[LAK] A15 Cr3Si: electronic DOS in a window of about ±0.2 eV centered on the Fermi energy = 0.660 states/eV per atom
[MACE-MPA-0 (machine-learned potential)] TiWC2 (Pmm2): softest optical mode frequency at q = 0 (negative if unstable) = 161.2 cm-1